Calculated properties

At the r²SCAN level, centrosymmetric orthorhombic (Pbcn) HfO2 with Sc dopants on 3.12% and P dopants on 3.12% of the metal sites (stress-free, one quasi-random Hf30ScPO64 cell) (remark: not checked against measurements) shows a short lattice constant of the pseudocubic cell of 4.896 Å, a bpc (apc ≤ bpc ≤ cpc) of 5.184 Å and a length of the longest pseudocubic cell edge of 5.749 Å. According to RPBE//r2SCAN+rVV10, the reaction Si2H6(g) → SiH3* + SiH3* (dissociative adsorption; SiH3 goes to the Al adatom and SiH3 to the Al rest atom) at an adatom and the nearest rest atom (bare Al and bare Al) on clean AlN(0001)-2×2 with Al adatoms (1.00 nm² cell) (remark: not checked against measurements) has an E(pre-reaction complex) − E(surface) − E(gas-phase reactant) of -0.07 eV. At the rev-vdW-DF2 level, the reaction Ir(MeCp)* + H* → Ir* + MeCpH* on Ir(100) (MeCpH: 1-methylcyclopentadiene) (remark: this method missed its lab check; only an estimate, as no saddle converged) shows an Ea relative to separately adsorbed reactants of 2.01 eV. At the PBE0-D3(BJ) on r2SCAN+rVV10 geometries level, the reaction P=O + H2 → P(H)-OH of one molecule with one P=O bond in Si32P4O74 supercell representing PSG with Si/P = 8 (lowest found in a search over such bonds) (remark: the same calculation in r2SCAN+rVV10 missed its lab check on reaction energies; the glass is a bond-switching model) shows a product-state energy with the free molecule plus empty glass as the zero of energy (negative = more stable) of 0.41 eV. At the PBEsol on rescaled r2SCAN geometries level, N trapped at a vacancy of Al in NbAl3 in I4/mmm (the lowest of the inequivalent Al sites, N next to 3 Al and 2 Nb, including the vacancy's formation, N taken from NH3 with release of H2, removed Al referred to the pure element) (remark: not checked against measurements) shows a dissolution energy neglecting zero-point vibrations of 2.71 eV and a ZPE-corrected solution energy (ZPE from r2SCAN) of 2.30 eV. At the r2SCAN+rVV10 level, HfS2 in P-3m1 (1T polytype, in shear on (0001) along [2-1-10], other stresses relaxed) (remark: this method missed its lab check; the indices depend on the axes' setting, which may be turned 180° about c from the usual one) shows an ideal shear strength (first maximum of the true stress) of 0.52 GPa and an ideal-strength-to-shear-modulus ratio of 0.050. According to PBEsol, diffusion of the pair of substitutional S and a vacancy on Co sites along the Σ11 (113)[1-10] symmetric tilt grain boundary in fluorite CoSi2 (remark: not checked against measurements; not relaxed in its magnetic state) has a ΔE_seg (reference: same defect in bulk CoSi2, negative = segregation favored) of -2.12 eV. According to HSE06 on r2SCAN geometries, a Ga atom (bonded to 4 O; to 5 O without the defect; 2.05 Å from the defect) at an O vacancy (charge +2; the missing O was bonded to 3 Ga; nearest metals Ga at 1.8 Å, Ga at 2.0 Å, Ga at 2.3 Å, Ga at 2.5 Å and Ga at 3.2 Å) in amorphous ternary oxide containing indium and gallium in a mole ratio of 1 to 5 (remark: such values missed their lab check; a learned potential made the glass; includes a lasting rearrangement of the glass; the sign means little, as η is near 1) has a C_Q (e²qQ/h) of ⁷¹Ga of -22.9 MHz. At the ωB97M-V/C-PCM//B3LYP-D4 with no outer waters level, the aqueous equilibrium [Co(H2O)6]²⁺ + C5HF6O2⁻ ⇌ [Co(C5HF6O2)(H2O)4]⁺ + 2 H2O (ligand, in any protonation state: hexafluoroacetylacetonate) (remark: the same calculation in ωB97M-V/SMD missed its lab check) shows a log K for binding at 25 °C of 9.7. At the rev-vdW-DF2 level, solid Ta(C5Me5)(C7H7) (C7H7 has SMILES C1=CC=C[CH-]C=C1) (molecular crystal, space group Pnma, 4 formula units per primitive cell, an ordered model of a disordered crystal) (remark: this method missed its lab check on differences between like compounds; this functional's sublimation energies depend on the pseudopotentials) shows a molecular relaxation energy (gas-phase minimum minus isolated molecule at its crystal geometry) of -2.6 kJ mol⁻¹. At the DD-PBE0 on HSE06 geometries level, Os at the Ti position (Os_Ti) in tetragonal SrTiO3 (charge -1, spin 1/2, about C4h symmetry, nucleus: Ti with 6 O at 1.90 to 1.99 Å, 3.89 Å from the atom with the most spin, mean of 4 alike) (remark: some of the distortion may be the host's own) shows a net spin within the atom's Voronoi cell of 0.005 electrons. According to HSE06, Sb interstitial migration in bromellite (BeO) (path: the lowest for long-range travel within one plane, charge -1) (remark: not checked against measurements) has a diffusion energy barrier of 1.30 eV.